First-principles data

We ran DFT (LDA) on TaCo7 in P4/mmm and found that its density of states within about 0.2 eV of the Fermi level is 1.049 states/eV per atom, its spin polarisation near the Fermi level is -62.98 % and its largest spin moment on one atom is 1.843 μB.

When TaNbAl6 in P4/mmm (-0.5% biaxial strain in the (001) plane) is calculated with WC, the density of states within about 0.2 eV of the Fermi level is 0.129 states/eV per atom.

We ran DFT (PBE) on SnHfS4 in Cmmm and found that its density of states within about 0.2 eV of the Fermi level is 0.063 states/eV per atom.

We ran DFT (PBE) on CaPb2 in P63/mmc (-2% biaxial strain in the (0001) plane) and found that its density of states within about 0.2 eV of the Fermi level is 0.461 states/eV per atom.

We ran optB88-vdW on TiTaRu2 in P4/mmm ((110) plane strained biaxially by +2%, remaining dimensions unchanged) and found that its density of states within about 0.2 eV of the Fermi level is 0.826 states/eV per atom and its mean Fermi velocity is 3.423 10⁵ m/s.

When TiC in P63/mmc is calculated with RPBE, the density of states within about 0.2 eV of the Fermi level is 0.124 states/eV per atom.

We ran DFT (PBEsol) on Mn2PAs in Pmn21 (remark: doubtful: the average over energy may be far from the value at the Fermi level itself, and can even change the other way) and found that its density of states within about 0.2 eV of the Fermi level is 0.537 states/eV per atom.

We ran DFT (PBEsol) on SiPb in P63/mmc and found that its density of states within about 0.2 eV of the Fermi level is 0.558 states/eV per atom, its shear modulus (Hill average) is 18.66 GPa, its Young's modulus (Hill average) is 50.48 GPa, its elastic constant C11 is 67.19 GPa, its elastic constant C12 is 45.98 GPa and its elastic constant C13 is 50.86 GPa.

We ran DFT (r2SCAN) on Cr2Tl in I4/mmm (+0.5% strain applied along the [001] axis) and found that its density of states within about 0.2 eV of the Fermi level is 0.783 states/eV per atom and its mean Fermi velocity is 3.520 10⁵ m/s.

We ran DFT (LDA) on Sb3AgSn in Cm and found that its density of states within about 0.2 eV of the Fermi level is 0.496 states/eV per atom.

When MnCu3 in Cmmm (+1.5% uniaxial strain along [010], other dimensions held) is calculated with DFT (PBEsol) (remark: not the ground state), the density of states within about 0.2 eV of the Fermi level is 0.472 states/eV per atom, the mean Fermi velocity is 4.347 10⁵ m/s, the spin polarisation near the Fermi level is -30.55 %, the largest spin moment on one atom is 3.207 μB, the energy relative to the unstrained cell is 1.436 meV/atom and the uniaxial stress, positive in tension is 2.700 GPa.

When SbBN2 in P3m1 is calculated with vdW-DF, the density of states within about 0.2 eV of the Fermi level is 0.289 states/eV per atom and the mean Fermi velocity is 3.526 10⁵ m/s.

We ran DFT (PBE) on CuGaO2 in R3m (at a pressure of 6 GPa) and found that its density of states within about 0.2 eV of the Fermi level is 0.368 states/eV per atom and its mean Fermi velocity is 1.752 10⁵ m/s.

We ran SCAN on Ru6Ge2Si in P-6 (on the lattice of Pd6Ge2Si) and found that its density of states within about 0.2 eV of the Fermi level is 0.914 states/eV per atom, its spin polarisation near the Fermi level is -44.72 % and its largest spin moment on one atom is 0.767 μB.

We ran PBE+D3(BJ) on BiNbSe4 in P-6m2 ((0001) plane strained biaxially by -3.6%, remaining dimensions unchanged) and found that its density of states within about 0.2 eV of the Fermi level is 0.848 states/eV per atom, its energy relative to the unstrained cell is 25.26 meV/atom and its mean in-plane stress, positive in tension is -4.703 GPa.

We ran PBE+D3(BJ) on Ag2CoGeO4 in P-3m1 ((10-10) biaxial strain, ε = +1%) and found that its density of states within about 0.2 eV of the Fermi level is 0.312 states/eV per atom, its energy relative to the unstrained cell is 1.060 meV/atom and its mean in-plane stress, positive in tension is 1.540 GPa.

We ran DFT (LDA) on TaNbC2 in R-3m ((0001) biaxial strain, ε = -1.5%) and found that its density of states within about 0.2 eV of the Fermi level is 0.327 states/eV per atom, its mean Fermi velocity is 7.817 10⁵ m/s and its mean in-plane stress, positive in tension is -10.15 GPa.

When Cs2AuBiI6 in P4/mmm (in the Cs2AuInI6 lattice) is calculated with DFT (PBE) (remark: doubtful), the density of states within about 0.2 eV of the Fermi level is 0.164 states/eV per atom.

When Hf4C3N in R-3m is calculated with revPBE, the density of states within about 0.2 eV of the Fermi level is 0.150 states/eV per atom.

We ran DFT (PBE) on δ-Ni2Al3 and found that its density of states within about 0.2 eV of the Fermi level is 0.267 states/eV per atom.

When Ag2FBr in Amm2 (at a pressure of 4 GPa) is calculated with AM05, the density of states within about 0.2 eV of the Fermi level is 0.030 states/eV per atom.

We ran PBE+D3(BJ) on LaCuSn in P63/mmc (remark: doubtful) and found that its density of states within about 0.2 eV of the Fermi level is 0.269 states/eV per atom.

We ran LDA (VWN) on BiGaPSb in Pmm2 and found that its density of states within about 0.2 eV of the Fermi level is 0.387 states/eV per atom and its mean Fermi velocity is 5.245 10⁵ m/s.

We ran DFT (PBE) on NbV2MoSe6 in R3 (remark: doubtful) and found that its density of states within about 0.2 eV of the Fermi level is 0.643 states/eV per atom, its spin polarisation near the Fermi level is 13.74 % and its largest spin moment on one atom is 1.564 μB.